Computed values

## low-density amorphous structure of InGaZnO4 at 5.24 grams per cubic centimetre, O atom (neighbours Ga at 1.82 Å (which has 3 O), In at 2.09 Å (5 O), In at 2.14 Å (5 O); 3.21 Å from the defect) at an O vacancy holding one H (charge 0; as H on metal; the missing O was bonded to 1 Ga and 2 Zn; nearest metals Ga at 1.7 Å, Zn at 1.8 Å, Zn at 1.8 Å, In at 3.1 Å and Zn at 3.5 Å)
r²SCAN results
remark: a learned potential made the glass; it may ionize in a larger cell; this form is never the stable one in HSE06
site-projected s spin magnetisation (PAW sphere): 0.004 electrons
p spin population ρ_p inside the atom's PAW sphere: 0.036 electrons